DFT results

Co4Cu3Ni (Immm) by DFT-r2SCAN → magnetization M 0.99 μ_B/atom
V2TaC2 (C2/c), fixed Zr2TaC2 cell by r2SCAN+D3(BJ)-ATM → magnetization M 0.19 μ_B/atom
Fe2Co2Si (R-3m), fixed Fe2Co2Al cell by DFT-HSE06 → magnetization M 1.78 μ_B/atom
Cs2CuTlF6 (Fm-3m), fixed Rb2CuTlF6 cell by DFT-PBEsol → magnetization M 0.03 μ_B/atom